First-principles data

Crystal & Symmetry & System & Theory & Cell volume per atom [Å³/atom] \\
\hline
ordered Sn$_{0.25}$Ge$_{0.25}$Si$_{0.5}$O$_{2}$ & No. 1 & under biaxial strain of -0.5% in the (001) plane & LDA & 14 \\